C2SiTi (No. 186) (under uniaxial strain of -0.75% in the [11-20] direction) was studied in PBEsol, where its cell volume per atom equals 11.6 Å^3/atom. Within PET-MAD-S 1.6+D3(BJ) (machine-learned potential), C2H6Cl2SO (No. 4) (P = 6 GPa) is found to have a cell volume per atom of 9.8 Å^3/atom. Within PBEsol, Se4Ti3 (No. 12) (under uniaxial strain of +0.75% in the [001] direction) is found to have a cell volume per atom of 18.8 Å^3/atom. V2WSi6 (C222) was studied in MACE-MPA-0 (machine-learned potential), where its cell volume per atom equals 12.9 Å^3/atom. BiLa2Te (No. 67) was studied in PET-OMat-S (machine-learned potential), where its cell volume per atom equals 35.5 Å^3/atom. Al4CoIrNi2 (No. 107) was studied in PET-OMat-S (machine-learned potential), where its cell volume per atom equals 12.5 Å^3/atom. Within PBEsol, AgInMgTe3 (No. 8) is found to have a cell volume per atom of 33.2 Å^3/atom. Within PBEsol, BePb4SSe4 (No. 87) is found to have a cell volume per atom of 25.2 Å^3/atom. Li9NS3 (No. 221) was studied in HSE06, where its cell volume per atom equals 12.5 Å^3/atom. Within PBEsol, Al2HfNi2Pd2Ti (No. 31) (+1% isotropic strain within the (001) plane) is found to have a cell volume per atom of 14.4 Å^3/atom. Within HSE06, BaSr2MgTe4 (Cmmm) (P2/m order with 62% unlike pairs) is found to have a cell volume per atom of 35.9 Å^3/atom. Within PET-OMAD-S (machine-learned potential), Pb4GeS5 (I4) is found to have a cell volume per atom of 24.7 Å^3/atom. Ge2NpRh2 (No. 139) was studied in rVV10, where its cell volume per atom equals 18.4 Å^3/atom. Within r2SCAN, Ga2O8Sc2Sn (No. 12) is found to have a cell volume per atom of 11.7 Å^3/atom. InMg2N (No. 166) was studied in LDA, where its cell volume per atom equals 16.4 Å^3/atom. Within r2SCAN, Rb3NiO2 (P42/mnm) (spins alternating (001) planes) is found to have a cell volume per atom of 24.0 Å^3/atom.